Simulation summary

crystal	symmetry	system	method	B0 [GPa]	experiment
Co1 Si3 Zr1	Cmmm	-	GGA-PBEsol	164	-
Mo1 Se6 Zr3	R-3	-	PET-OMat-S (machine-learned potential)	72	-
As4 Lu3 Zr1	Cmmm	-	PET-OMat-S (machine-learned potential)	89	-
Cd3 Hg2 S5	Imm2	-	BEEF-vdW	48	-
Al1 W5	C2/m	-	PET-OMat-S (machine-learned potential)	251	-
Al5 As3 P1 Sb1	Imm2	-	GGA-PBEsol	70	-
Mn4CuC2As	P-6m2	on the lattice of Mn4AuC2As	GGA-PBEsol	142	-
Te2 Zr1	R-3m	-	r2SCAN+D3(BJ)	25	-
Pt3 Ta2	Immm	-	PET-MAD-S 1.6 (machine-learned potential)	224	-
thortveitite-type Y2Si2O7	-	-	GGA-PBEsol	145	Y2Si2O7 (γ, P21/c): bulk modulus 112 GPa (ceramic)
Zn2PtO4	Cmmm	-	GGA-PBEsol	125	-
B1 Si1 Ti3	Cmcm	in the Ti3SiC lattice	GGA-PBEsol	187	-
Al4 C2 S1 Se1	I-4	-	GGA-PBEsol	111	-
Ge1 N4 Y2 Zn1	I-42m	-	GGA-PBEsol	128	-
C2 V5 Zn1	Immm	-	GGA-PBEsol	226	-
Sn1 Te2	Fd-3m	-	GGA-PBEsol	26	-
CsFe2Bi2	I4/mmm	-	r²SCAN	37	-
Hf1 Ir1 O6 Sr2	C2/m	-	r²SCAN	184	-
HfPtSSe3	Pm	-	r2SCAN+D3(BJ)	39	-
Au1 Pd2 W1	R-3m	-	r²SCAN	200	-
As4 B1 Ga1 In2	I-42m	-	r²SCAN	73	-
As3 Ga1 In7 N5	P3m1	-	PET-OMat-S+D3(BJ) (machine-learned potential)	85	-
K2 S6 Ta1 Zr1	Fm-3m	-	N12	78	-
B6 K1	Pm-3m	-	PET-OMAD-S (machine-learned potential)	118	-